1T-TaSe₂
functional: vdW-DF-cx
D(E) averaged from about 0.2 eV below to about 0.2 eV above E_F: 0.557 states/eV per atom

TaWC [P3m1]
functional: DFT (PBEsol)
D(E) averaged from about 0.2 eV below to about 0.2 eV above E_F: 0.335 states/eV per atom
Fermi velocity averaged over the Fermi surface: 6.575 10⁵ m/s